Calculated properties

dissociative attachment of a free electron to GeFBr3 (gas phase, products GeFBr2⁻ and Br) | PBE0-D3(BJ)//ωB97X-D3(BJ) (remark: not checked against measurements) | thermochemical threshold energy at 0 K -0.60 eV
the gas-phase dissociative ionization e⁻ + CoCp(CO)2 → Co(CO)2⁺ + Cp + 2 e⁻ | CCSD(T)//ωB97X-D3(BJ) (remark: not checked against measurements; a large triples correction) | thermochemical threshold energy at 0 K 11.32 eV
gas-phase dissociative electron attachment e⁻ + SH(OiPr) → S(OiPr) + H⁻ | CCSD(T)//ωB97X-D3(BJ) (remark: not checked against measurements) | thermochemical threshold energy at 0 K 2.51 eV
gas-phase ion-pair formation e⁻ + SnMeF3 → SnF3⁻ + CH3⁺ + e⁻ | CCSD(T)//ωB97X-D3(BJ) (remark: not checked against measurements) | thermochemical threshold energy at 0 K 8.76 eV
the gas-phase ion-pair formation e⁻ + Rh(acac)(C2H4)2 → Rh(C2H4)2⁺ + acac⁻ + e⁻, acac: acetylacetonato | PBE0-D3(BJ)//ωB97X-D3(BJ) (remark: not checked against measurements; a ground state's spin is unsure) | thermochemical threshold energy at 0 K 7.82 eV
gas-phase ion-pair formation e⁻ + InCl2(NHtBu) → InCl(NHtBu)⁺ + Cl⁻ + e⁻ | ωB97M-V//ωB97X-D3(BJ) (remark: not checked against measurements) | thermochemical threshold energy at 0 K 7.25 eV
the gas-phase dissociative ionization e⁻ + SbH2(NHMe) → SbH(NHMe) + H⁺ + 2 e⁻ | ωB97M-V//ωB97X-D3(BJ) (remark: not checked against measurements) | thermochemical threshold energy at 0 K 16.13 eV
dissociative attachment process e + AsH3 → H⁻ + AsH2 in the gas phase | B2GP-PLYP-D3(BJ)//ωB97X-D3(BJ) (remark: not checked against measurements) | thermochemical threshold energy at 0 K 2.52 eV
dissociative attachment process e + HfCl3(OSiH3) → Cl⁻ + HfCl2(OSiH3) in the gas phase | PBE0-D3(BJ)//ωB97X-D3(BJ) (remark: not checked against measurements) | thermochemical threshold energy at 0 K 1.71 eV
F-atom loss on electron ionization of gaseous NbF5(C2H4) (products: NbF4(C2H4)⁺ + F + 2 e⁻) | PBE0-D3(BJ)//ωB97X-D3(BJ) (remark: not checked against measurements) | thermochemical threshold energy at 0 K 12.67 eV
process TaH2(g) + e⁻ → TaH(g) + H⁺(g) + 2e⁻ | PBE0-D3(BJ)//ωB97X-D3(BJ) (remark: not checked against measurements; a ground state's spin is unsure) | thermochemical threshold energy at 0 K 16.59 eV
gas-phase reaction e + SrI → Sr⁺ + I + 2e | ωB97M-V//ωB97X-D3(BJ) (remark: not checked against measurements; the neutral has a lower form) | thermochemical threshold energy at 0 K 8.46 eV
negative-ion formation pathway Nb(OH) + e⁻ → OH⁻ + Nb in the gas phase | ωB97M-V//ωB97X-D3(BJ) (remark: not checked against measurements) | thermochemical threshold energy at 0 K 3.00 eV
gas-phase dissociative electron attachment e⁻ + BMeF → BMe + F⁻ | B2GP-PLYP-D3(BJ)//ωB97X-D3(BJ) (remark: not checked against measurements) | thermochemical threshold energy at 0 K 2.69 eV
dissociative attachment of a free electron to ScOCl (gas phase, products ScCl⁻ and O) | CCSD(T)//ωB97X-D3(BJ) (remark: not checked against measurements) | thermochemical threshold energy at 0 K 5.95 eV
the gas-phase dissociative electron attachment e⁻ + Ti(NH2)2(NMe2)2 → Ti(NH2)2(NMe2)⁻ + NMe2 | PBE0-D3(BJ)//ωB97X-D3(BJ) (remark: not checked against measurements; a ground state's spin is unsure) | thermochemical threshold energy at 0 K 3.27 eV